Simulation summary

compound, case, theory, remark, result
amorphous HfO2 film surface with an areal OH density of 6.7/nm², "reaction O-[C3H9Si]* + GaCl3 → O-GaCl2* + [C3H9Si]Cl at a full inhibitor layer of (dimethylamino)trimethylsilane (bound by SiMe3(NMe2) + H* → SiC3H9* + C2H7N; 2.5 per nm²), 1.19 nm² cell, gas at 10 Pa", transition-state theory on optB88-vdW//r2SCAN+rVV10, not checked against measurements; one patch of a glass that a learned potential made; with estimated vibrations, "log10 of the net rate per site in s⁻¹ at 150 °C, ignoring competing reactions -9.7; log10 of the net rate per site in s⁻¹ at 250 °C, ignoring competing reactions -5.3; log10 of the net rate per site in s⁻¹ at 350 °C, ignoring competing reactions -2.5"
bare W(110), "reaction [C4H9S]* + AlMe2(OiPr) → Me* + [C4H9S]AlMe(OiPr) (AlMe2(OiPr) = isopropoxodimethylaluminium) at a full inhibitor layer of butanethiol (bound by BuSH → C4H9S* + ½ H2; 6.1 per nm²), less one molecule per cell,, 1.48 nm² cell", rev-vdW-DF2//r2SCAN+rVV10, not checked against measurements; the reference layer relaxed to a lower form, reaction energy from the separated reactants to the separated products 1.63 eV
pristine Ru(0001), "reaction C2H5S* + H2O → C2H6S + OH* at a full inhibitor layer of diethyl sulfide (bound by Et2S → C2H5S* + C2H5*; 2.5 per nm²), 1.57 nm² cell, gas at 10 Pa", transition-state theory on optB88-vdW//r2SCAN+rVV10, r2SCAN+rVV10 missed its lab check on layers' densities and losses; the reference surface relaxed to a lower form, "Arrhenius activation energy for reaction from the adsorbed state (250 °C) 0.85 eV; log k (base 10, k in s⁻¹) for the surface reaction from the adsorbed state at 250 °C 4.1; log10(k_rev/s⁻¹) at 250 °C 12.3; −kB d ln k_des/d(1/T) of the gaseous product at 250 °C 1.17 eV; log10 k in s⁻¹ for the product desorption step at 250 °C 6.6; log10 of the reaction probability at 250 °C -15.3"
Si0.5Ge0.5(100)(2×1) at 1 ML H coverage (one H on each dimer atom), "reaction Ge-H* + RuO4 → Ge-(RuO4·H)*, 1.22 nm² cell", optB88-vdW//r2SCAN+rVV10, not checked against measurements; one random arrangement of the alloy, "annealed-surface reaction energy, separated reactants to adsorbed products -2.28 eV"
pristine Co(0001), "reaction Ru(PhEt)(Et-chd) → Ru(Et-chd)* + PhEt* (Ru(PhEt)(Et-chd) = (1-ethyl-1,4-cyclohexadiene)(ethylbenzene)ruthenium), 1.47 nm² cell", rev-vdW-DF2//r2SCAN+rVV10, "r2SCAN+rVV10 missed its lab check on barriers; from a constrained structure, not a true saddle; the adsorbed molecule has a nearly broken bond", activation barrier from the adsorbed state 0.29 eV
clean TiN (100) facet, "bis(1-dimethylamino-2-propoxo)copper adsorbed, 1.78 nm² cell", r2SCAN+rVV10, the adsorbed molecule has a nearly broken bond, "adsorption-induced dipole moment per cell, positive if its positive end points away from the surface 0.76 e Å; adsorption-induced change in work function, ΔW -0.77 eV; zero-point vibrational energy correction to E_ads 0.02 eV; harmonic entropy change of adsorption, ΔS_ads(250 °C, 1 bar) -231 J/(mol K)"
pristine Cu(111), "bis(acetylacetonato)dioxomolybdenum adsorbed, 1.48 nm² cell, gas at 10 Pa", transition-state theory on rev-vdW-DF2//r2SCAN+rVV10, this method missed its lab check on desorption, "log10 of the equilibrium site occupancy (fraction of sites) by the intact molecule at 250 °C, neglecting reactions -2.4"
amorphous Al2O3 film surface with an areal OH density of 7.2/nm², "reaction O-[C4H11Si]* + MoO2Cl2 → O-MoOCl2(O[C4H11Si])* at a full inhibitor layer of butylsilane (bound by SiH3(nBu) + H* → SiC4H11* + H2; 2.7 per nm²), 1.11 nm² cell", ωB97M-V//r2SCAN+rVV10, "not checked against measurements; from a constrained structure, not a true saddle; one patch of a glass that a learned potential made; the slab has a lower form", TS energy relative to separated reactants 0.18 eV; activation barrier from the adsorbed state 1.01 eV
amorphous Ta2O5 film surface with an areal OH density of 4.7/nm², "reaction O-H* + Mo(MeCp)(CO)2(NO) → O-Mo(CO)2(NO)* + MeCpH (Mo(MeCp)(CO)2(NO) = dicarbonyl(methylcyclopentadienyl)(nitrosyl)molybdenum), 1.27 nm² cell, gas at 10 Pa", transition-state theory on r2SCAN+rVV10, this method missed its lab check on sticking probabilities; an upper limit; one patch of a glass that a learned potential made; the slab has a lower form, "log10 of the net rate per site in s⁻¹ at 150 °C, ignoring competing reactions -0.9; log10 of the net rate per site in s⁻¹ at 250 °C, ignoring competing reactions -1.0; log10 of the net rate per site in s⁻¹ at 350 °C, ignoring competing reactions -1.1; log10 of the net rate per site in s⁻¹ at 450 °C, ignoring competing reactions -1.2"
"bare cubic TaN(100), distorted", "reaction Ru(dmbd)(CO)3 → C9H9O3Ru* + H* (by C-H scission, with the H going to the surface's N; Ru(dmbd)(CO)3 = tricarbonyl(2,3-dimethylbutadiene)ruthenium), 1.54 nm² cell, gas at 10 Pa", transition-state theory on optB88-vdW//r2SCAN+rVV10, "r2SCAN+rVV10 missed its lab check on sticking probabilities; a structure isn't fully relaxed; includes a rearrangement of the surface; its electronic state is in doubt; the adsorbed molecule has a nearly broken bond; the ideal slab's distortion is peculiar to this cell; the product can fall back, so it assumes a further step that takes 1 s; with estimated vibrations", "log10 of the net rate per site in s⁻¹ at 150 °C, ignoring competing reactions -10.4; log10 of the net rate per site in s⁻¹ at 250 °C, ignoring competing reactions -8.3; log10 of the net rate per site in s⁻¹ at 350 °C, ignoring competing reactions -6.8; log10 of the net rate per site in s⁻¹ at 450 °C, ignoring competing reactions -5.8"
α-cristobalite SiO2(101) with a surface NH2 density of 4.9 nm⁻², "methoxo(methyl)bis(methylcyclopentadienyl)hafnium adsorbed, 1.63 nm² cell, gas at 10 Pa", transition-state theory on r2SCAN+rVV10, "not checked against measurements; the slab has a lower form; the surface is metastable, as it has a lower form", "log10 of the equilibrium site occupancy (fraction of sites) by the intact molecule at 250 °C, neglecting reactions -6.3"
"hydroxylated ZrO2(-111) in the monoclinic phase, with 4.5 bridging OH/nm²", "reaction O-H* + Ru(cymene)(chd) → O-Ru(chd)(cymene·H)* (Ru(cymene)(chd) = (1,3-cyclohexadiene)(p-cymene)ruthenium), 1.33 nm² cell", r2SCAN+rVV10, -, dTS(H–C) of the bond formed in the reaction 1.16 Å; dTS(Ru–O) of the bond formed in the reaction 3.39 Å; dTS(O–H) of the bond cleaved in the reaction 1.82 Å; TS imaginary frequency (lower bound) 145 cm⁻¹